First-principles data

crystal	space group	system	theory	remark	result
Mo₂W	No. 69	(100)-oriented surface, 7.8 Å thin film	r2SCAN+rVV10	-	D(E) averaged from about 0.2 eV below to about 0.2 eV above EF 0.887 states/eV per atom
Mg2PtSi	-	(10-10) film, about 7 Å thick (on the ordered crystal's own axes), with Cd for the outermost Mg	PBEsol	-	D(E) averaged from about 0.2 eV below to about 0.2 eV above EF 0.427 states/eV per atom
MnNa₂N₂	No. 164	(11-20)-oriented surface, 7.4 Å thin film	PBEsol	-	D(E) averaged from about 0.2 eV below to about 0.2 eV above EF 0.327 states/eV per atom; electron spin polarization in an energy window around EF -53.63 %; maximum local spin moment 2.188 μB
Al₄MoTi	No. 12	(001)-oriented surface, 18.1 Å thin film	r2SCAN	-	D(E) averaged from about 0.2 eV below to about 0.2 eV above EF 0.433 states/eV per atom
GaFe	No. 221	(110)-oriented surface, 6.1 Å thin film	r2SCAN	-	D(E) averaged from about 0.2 eV below to about 0.2 eV above EF 0.491 states/eV per atom; electron spin polarization in an energy window around EF -45.89 %; maximum local spin moment 2.911 μB
YNiC2	Amm2	(010) surface, 4.5 Å film	LDA	-	D(E) averaged from about 0.2 eV below to about 0.2 eV above EF 0.721 states/eV per atom
PbCrO4	Cmmm	-	vdW-DF-cx	-	D(E) averaged from about 0.2 eV below to about 0.2 eV above EF 0.408 states/eV per atom; electron spin polarization in an energy window around EF 97.62 %; maximum local spin moment 2.019 μB
AlInCu	-	(110) surface slab, approximately 9 Å thick, with Tl on the outermost In sites	PBE	doubtful	D(E) averaged from about 0.2 eV below to about 0.2 eV above EF 0.468 states/eV per atom
ordered Hf₀.₆Ti₀.₄N	No. 12	(100)-oriented surface, 9.1 Å thin film	PBE	-	D(E) averaged from about 0.2 eV below to about 0.2 eV above EF 0.466 states/eV per atom
CuCo	No. 187	-	RPBE	-	D(E) averaged from about 0.2 eV below to about 0.2 eV above EF 0.950 states/eV per atom; Fermi velocity averaged over the Fermi surface 3.253 10⁵ m/s; electron spin polarization in an energy window around EF -65.11 %; maximum local spin moment 1.568 μB
Fe3Ni	Cmmm	-	PBEsol	-	D(E) averaged from about 0.2 eV below to about 0.2 eV above EF 1.116 states/eV per atom; Fermi velocity averaged over the Fermi surface 2.817 10⁵ m/s; electron spin polarization in an energy window around EF -6.72 %; maximum local spin moment 2.404 μB
hexagonal zirconium ruthenium phosphide	-	(10-10)-oriented surface, 22.2 Å thin film	PBE	-	D(E) averaged from about 0.2 eV below to about 0.2 eV above EF 0.628 states/eV per atom
NiCo₂Si₆	No. 139	(100)-oriented surface, 3.8 Å thin film	PBE	-	D(E) averaged from about 0.2 eV below to about 0.2 eV above EF 0.488 states/eV per atom
hexagonal molybdenum phosphide	-	(11-20)-oriented surface, 9.6 Å thin film	LDA	-	D(E) averaged from about 0.2 eV below to about 0.2 eV above EF 0.925 states/eV per atom
alpha-tungsten diphosphide	-	(100)-oriented surface, 14.8 Å thin film	PBEsol	-	D(E) averaged from about 0.2 eV below to about 0.2 eV above EF 0.418 states/eV per atom
NbTaAsP	No. 44	(010)-oriented surface, 5.1 Å thin film	PBE	-	D(E) averaged from about 0.2 eV below to about 0.2 eV above EF 0.978 states/eV per atom
CuNiRu	No. 107	-	PBE	-	D(E) averaged from about 0.2 eV below to about 0.2 eV above EF 1.276 states/eV per atom; Fermi velocity averaged over the Fermi surface 2.718 10⁵ m/s
Pb₄Pt	No. 125	-	r2SCAN	-	D(E) averaged from about 0.2 eV below to about 0.2 eV above EF 0.517 states/eV per atom
CsCl-type LiHg	Pm-3m	(110) surface, 6.9 Å film	r2SCAN	-	D(E) averaged from about 0.2 eV below to about 0.2 eV above EF 0.340 states/eV per atom
Co2B	I4/mcm	(101) surface, 8.0 Å film	PBEsol	-	D(E) averaged from about 0.2 eV below to about 0.2 eV above EF 1.204 states/eV per atom; electron spin polarization in an energy window around EF -57.31 %; maximum local spin moment 1.210 μB
β-Sn	I41/amd	(100) surface, 14.8 Å film	revPBE	-	D(E) averaged from about 0.2 eV below to about 0.2 eV above EF 0.534 states/eV per atom
tetragonal tungsten disilicide	-	(001)-oriented surface, 7.9 Å thin film	PBE	-	D(E) averaged from about 0.2 eV below to about 0.2 eV above EF 0.618 states/eV per atom
BiPd₂Sb	No. 187	(11-20)-oriented surface, 10.5 Å thin film	PBE	-	D(E) averaged from about 0.2 eV below to about 0.2 eV above EF 0.525 states/eV per atom
Ga₂Y	No. 191	-	r2SCAN	-	D(E) averaged from about 0.2 eV below to about 0.2 eV above EF 0.367 states/eV per atom; Fermi velocity averaged over the Fermi surface 6.804 10⁵ m/s
TaC (tantalum carbide)	-	(110) surface slab, ≈8-Å-thick layer	PBEsol	-	D(E) averaged from about 0.2 eV below to about 0.2 eV above EF 0.350 states/eV per atom
W₆Ta	No. 12	-	PBE	-	D(E) averaged from about 0.2 eV below to about 0.2 eV above EF 0.390 states/eV per atom
NiFeMn₂	No. 99	(110)-oriented surface, 3.5 Å thin film	LDA	-	D(E) averaged from about 0.2 eV below to about 0.2 eV above EF 1.382 states/eV per atom; electron spin polarization in an energy window around EF -29.84 %; maximum local spin moment 3.405 μB
NiCoSi₄	No. 123	(101)-oriented surface, 9.2 Å thin film	PBE	-	D(E) averaged from about 0.2 eV below to about 0.2 eV above EF 0.218 states/eV per atom
PbMg	No. 51	-	LDA (VWN)	doubtful	D(E) averaged from about 0.2 eV below to about 0.2 eV above EF 0.397 states/eV per atom
TiWSi₂	No. 187	-	r2SCAN	-	D(E) averaged from about 0.2 eV below to about 0.2 eV above EF 0.410 states/eV per atom; Fermi velocity averaged over the Fermi surface 4.737 10⁵ m/s
Ca₂N (dicalcium nitride)	No. 166	-	r2SCAN+D3(BJ)	-	D(E) averaged from about 0.2 eV below to about 0.2 eV above EF 0.268 states/eV per atom; Fermi velocity averaged over the Fermi surface 5.158 10⁵ m/s
Sn₃CuAu₂	No. 164	(10-10)-oriented surface, 7.4 Å thin film	PBE	-	D(E) averaged from about 0.2 eV below to about 0.2 eV above EF 0.560 states/eV per atom